First-principles data

compound, space group, theory, cell volume per atom [Å³ per atom]
TiW2MoCo8, P3m1, MACE-MPA-0 (machine-learned potential), 12.2